Compound  System  Functional  Remark  Film-center-to-bulk ratio of out-of-plane polarization [%]
wurtzite-phase Al0.67Sc0.33N (0001) layer between two grounded Ti-terminated TiN (111) contacts  8-cation-plane film with zigzag chains of the minority cation, rock-salt TiN strained to the film lattice, abrupt single-domain model, top interface with Mo substituted for the electrode's first-plane metal, P directed away from it  r²SCAN+rVV10  not checked against measurements; the electrode is strained by up to 5.6%; an electrode reconstructed  104
shorted capacitor of polar (Pca21) Hf0.5Zr0.5O2 (001) on Ti-ended TiN(111) and under Al(111)  8 cation planes thick, ordered alloy, rock-salt TiN and fcc Al strained to fit the film, abrupt single-domain model, polarization counted from cubic fluorite, polarized away from the top interface  r²SCAN+rVV10  not checked against measurements; the top electrode is strained by up to 6.9%; an electrode reconstructed; the film became distorted at an interface  84
zero-bias MIM junction of FE HfO2(001) (Pca2_1) with Mo(110) on both sides  8 cation planes thick, bcc Mo strained to fit the film, abrupt single-domain model, polarization counted from cubic fluorite, with 1/2 N added for each outermost cation at its top interface, polarized away from the top interface  r²SCAN+rVV10  not checked against measurements  106
a shorted capacitor of polar (Pca21) ZrO2 (001) between Ti-ended TiN(111) electrodes  8 cation planes thick, rock-salt TiN strained to fit the film, abrupt single-domain model, polarization counted from cubic fluorite, with 1/2 N added for each outermost cation at its top interface, polarized toward the top interface  r²SCAN+rVV10  not checked against measurements  90
short-circuited capacitor of tetragonal P4mm PbZr0.5Ti0.5O3(001) with Ir-terminated IrAl(001) electrodes  17 cation planes thick, ending in (Zr,Ti)O2, ordered alloy, CsCl-type IrAl strained to fit the film, abrupt single-domain model  r²SCAN+rVV10  not checked against measurements; the electrode is strained by up to 5.7%; carriers spilled into the film in r2SCAN+rVV10, so barriers and fields reflect a pinned band edge, not the interface  88
zero-bias MIM junction of FE Hf0.5Zr0.5O2(001) (Pca2_1) with Mo(110) on both sides  8-cation-layer film, cation-ordered, strained bcc Mo electrodes matching the film, abrupt single domain, cubic fluorite taken as zero polarization, Ru in place of Mo in the top electrode's first plane, the top interface at the head of P  r²SCAN+rVV10  not checked against measurements; an electrode reconstructed  114
a shorted capacitor of wurtzite GaN (0001) between RuO2-ended SrRuO3(001) electrodes  8 cation planes thick, cubic perovskite SrRuO3 strained to fit the film, single domain  r²SCAN+rVV10  not checked against measurements; an electrode reconstructed; an interface reacted  97
short-circuited TiN(111)/Hf0.5Zr0.5O2(001)/TiN(111) capacitor with a polar Pca2_1 film and Ti-terminated electrodes  8 cation planes thick, ordered alloy, rock-salt TiN strained to fit the film, abrupt single-domain model, polarization counted from cubic fluorite, with Zr in place of all the outermost cations at its top interface, polarized toward the top interface  r²SCAN+rVV10  not checked against measurements  90